t-ZrO2:Nd (P42/nmc) with 6.25% Nd on the cation sublattice and 1.56% charge-compensating V_O on the O sublattice, clamped to the polar phase's (001) plane at 0% biaxial strain, in its own lowest orientation, one quasi-random Zr30Nd2O63 cell by r2SCAN (remark: not checked against measurements) → shortest edge of the pseudocubic cell 5.096 Å, middle edge of the pseudocubic cell 5.129 Å, longest edge of the pseudocubic cell 5.311 Å
bare m-HfO2(001) surface, F atom (bonded to W, and to Hf of the surface; F-W 2.15 Å, F-surface Hf 2.13 Å) of intact adsorbed WF6, coverage 0.95 per nm² by PBEsol ΔSCF on r2SCAN+rVV10 geometries (remark: its lab check passed, but had no case like this; the surface is metastable, as it has a lower form; at best metastable, as a reacted form is lower; a bond of the surface opens) → core-level F 1s binding energy (from the vacuum level of the adsorbate-free surface, calibrated to one measured line) 691.17 eV